Calculated properties

We ran r2SCAN+rVV10 on the band of the O-H stretch of OH bonded to Hf (the 2nd highest in wavenumber of 3 such; one mode per cell) at the reacting site before the step Hf-O-H* + Hf(NMe2)4 → Hf-O-Hf(NMe2)3* + HNMe2 (earlier: HfCl4 binds at O-H and loses Cl as HCl, then H2O replaces the grafted group's Cl with OH, releasing HCl (three times)) on α-cristobalite SiO2(101) surface with 4.9 single silanol groups per nm² (cell area 1.6 nm²) (remark: not checked against measurements) and found that its infrared band strength per cell for out-of-plane polarisation is 0.5 km/mol.
We ran r2SCAN+rVV10 on the band of the Al-O stretch of OH bonded to two Al and Ru (2 modes per cell) at the reacting site after the step O-H* + Ru(EtCp)2 → O-Ru(EtCp)* + EtCpH on hydroxyl-terminated α-Al2O3(0001) (15.3 μ-OH/nm²) (cell area 1.4 nm²) (remark: not checked against measurements; the product may have lower forms; less sure, as it couples to atoms that were held) and found that its infrared band strength per cell for out-of-plane polarisation is 64 km/mol.
We ran DFT (PBEsol) on the band of the symmetric N-C stretch of CH3 bonded to N (mixed with the rock of CH3 bonded to N; one mode per cell) at the reacting site after the step Si-H* + Mo(NtBu)2(NMe2)2 → Si-Mo(NtBu)2(NMe2)* + HNMe2 on dimerized Si(100) slab (2×1 reconstruction, one terminal H per dimer atom) (cell area 1.2 nm²) (remark: not checked against measurements; the product may have lower forms) and found that its infrared band strength per cell for out-of-plane polarisation is 2.8 km/mol.
When the band of the rock of CH2 bonded to C and Ru (mixed with the bend of CH bonded to two C, Pt and Ru; twist of CH2 bonded to C and Ru; the higher in wavenumber of 2 such; one mode per cell) at the reacting site after the step Pt(MeCp)Me3 → C9H15Pt* + H* (Pt(MeCp)Me3 dissociates at a C-H bond of the ring's methyl) on pristine Ru(0001) (cell area 1.0 nm²) is calculated with DFT (PBEsol) (remark: not checked against measurements; the product may have lower forms), the infrared band strength per cell for out-of-plane polarisation is 0.0 km/mol.
When the band of the bend of GeH bonded to Ge and two Si (2 modes per cell) at the reacting site after the step O-H* + SiMe3(NMe2) → O-SiMe3* + HNMe2 on Si0.5Ge0.5(100), with OH on each dimer's Si and H on its Ge, on alternate sides of the row (1.2 nm² cell) is calculated with rev-vdW-DF2 (remark: not checked against measurements; one random arrangement of the alloy; the product may have lower forms), the infrared band strength per cell for out-of-plane polarisation is 0.5 km/mol.
When the band of the bend of OH bonded to two Hf (the lower in wavenumber of 2 such; 2 modes per cell) at the reacting site before the step O-H* + SiH3(NSi2H6) → O-SiH3* + disilazane on hydroxylated m-HfO2(-111) with 2.3 terminal and 2.3 bridging OH groups per nm² (cell area 1.3 nm²) is calculated with rev-vdW-DF2 (remark: not checked against measurements), the infrared band strength per cell for out-of-plane polarisation is 49 km/mol.
We ran DFT (PBEsol) on the band of the bend of NH bonded to Hf and two Si (the lower in wavenumber of 2 such; one mode per cell) at the reacting site after the step N-H* + Hf(NMe2)4 → N-Hf(NMe2)3* + HNMe2 on amorphous Si3N4 with 4.3 NH2 and 4.3 NH per nm² (1.2 nm² cell) (remark: not checked against measurements; one small patch, and a learned potential made the glass; the product may have lower forms; rough, from few k-points) and found that its integrated IR absorption intensity per cell, summed over both in-plane polarisations is 7.9 km/mol.
When the band of the bend of OH bonded to Ga and In (the highest in wavenumber of 3 such; one mode per cell) at the reacting site before the step O-H* + O-AlMe2* → (O)2AlMe* + CH4 (earlier: AlMe3 monomer binds at O-H and loses Me as CH4) on a-InGaZnO4 surface at a coverage of 6.9 OH/nm² (cell area 1.2 nm²) is calculated with DFT (PBEsol) (remark: not checked against measurements; one small patch, and a learned potential made the glass), the infrared band strength per cell for out-of-plane polarisation is 3.2 km/mol.